Calculated properties

Compound & Case & Functional & Remark & IR intensity per cell summed over both in-plane directions [km/mol] \\
\hline
amorphous SiO2 with 4.1 OH/nm² & band of the O-H stretch of hydrogen-bonded OH bonded to Si (the 3rd highest in wavenumber of 3 such; one mode per cell) at the reacting site before the step O-H* + SiMe3Cl → O-SiMe3* + HCl, supercell cross-section 1.5 nm² & PBEsol & not checked against measurements; one small patch, and a learned potential made the glass; rough, from few k-points & 2700 \\